First-principles data

1. RbKLiAlF6 (F-43m): G0W0 with the Bethe-Salpeter equation (from r2SCAN) calculated optical gap by G0W0 and the Bethe-Salpeter equation 11.31 eV, energy of the lowest direct exciton by G0W0 and the Bethe-Salpeter equation 11.31 eV, calculated binding energy of the exciton that the optical gap counts 1.49 eV
2. Rb2Mn3Te4 (C222): r2SCAN+rVV10 largest atomic moment 4.31 μB, magnetisation 0.20 T, lead of parallel spins over the best other order -241 meV per magnetic atom
3. MgV2O6 (magnesium metavanadate) (C2/c): GGA-PBEsol energy of formation -2.5 eV/atom; vs experiment: MgV2O6 (C2/m): formation enthalpy = -526.19 kcal/mol (298 K)
4. LuPdPb (P6_3mc): r²SCAN density 12.04 g/cm³, energy above competing phases 53 meV/atom, cohesive energy 4.43 eV/atom, states at Fermi level 0.67 per eV per atom
5. CsK2Ho(PO4)2 (P-3m1): r²SCAN density 4.28 g/cm³, energy above competing phases -18 meV/atom
6. AgTcCl6 (C2/c): r2SCAN+rVV10 density 3.86 g/cm³, energy above competing phases -4 meV/atom, cohesive energy 3.08 eV/atom, states at Fermi level 0.27 per eV per atom
7. KSb2F7 (C2/m): r²SCAN net moment 0.0 μB/atom
8. RbPaS3 (Pm-3m): r²SCAN net moment 0.0 μB/atom
9. CsCuS (Cmcm): r2SCAN+rVV10 density 3.88 g/cm³, energy above competing phases -30 meV/atom, cohesive energy 3.55 eV/atom
10. ZrFe5 (P6/mmm): r²SCAN net moment 1.9 μB/atom
11. CsAgBr2 (I-4m2): HSE06, on r2SCAN+rVV10's cells slope of the HSE06 band gap with pressure 72 meV per GPa, HSE06 gap's slope with the logarithm of the volume -1.70 eV
12. Fe2F7 (Imma): r2SCAN+U density 3.29 g/cm³, energy above competing phases 27 meV/atom
13. NbSb (P6_3/mmc): GGA-PBE density 8.38 g/cm³, energy above competing phases 153 meV/atom, cohesive energy 4.98 eV/atom, states at Fermi level 0.42 per eV per atom
14. Ba3FeN3 (P6_3/m): r²SCAN calculated band gap 0.0 eV
15. CsCuBr2 (C2/c): HSE calculated band gap 3.7 eV
16. rock-salt MgS (Fm-3m): a fit to the RPA's screening (on r2SCAN's bands) inverse range of the screening 1.28 Å⁻¹